Simulation summary

ε-Ag3Sn, (001) slab, t_film = 15.8 Å
functional: optB88-vdW
average DOS within approximately ±0.2 eV of the Fermi level: 0.300 states/eV per atom

AgPd2AuSn2 [P-3m1]
functional: PBEsol
average DOS within approximately ±0.2 eV of the Fermi level: 0.272 states/eV per atom

W3Mo2 [C2/m], (100) surface, 19.2 Å film
functional: LDA
average DOS within approximately ±0.2 eV of the Fermi level: 0.672 states/eV per atom

TaMo3N4, thin (10-10)-oriented layer, thickness ~7 Å, P replacing the outermost N atoms
functional: PBE
average DOS within approximately ±0.2 eV of the Fermi level: 0.661 states/eV per atom

PtCuSn2 [P-3m1], (10-10) slab, t_film = 10.6 Å
functional: RPBE
remark: doubtful: the k-mesh, or the interpolation on it, may be too coarse
average DOS within approximately ±0.2 eV of the Fermi level: 0.465 states/eV per atom

yttrium hypocarbide electride [R-3m], (11-20) slab, t_film = 10.7 Å
functional: r²SCAN+rVV10
average DOS within approximately ±0.2 eV of the Fermi level: 0.816 states/eV per atom

NbW3S8 [Cm], 2D sheet, layer number N = 1
functional: r²SCAN+rVV10
average DOS within approximately ±0.2 eV of the Fermi level: 0.287 states/eV per atom

1T-tantalum disulphide
functional: rev-vdW-DF2
average DOS within approximately ±0.2 eV of the Fermi level: 0.493 states/eV per atom
mean Fermi speed: 5.328 10⁵ m/s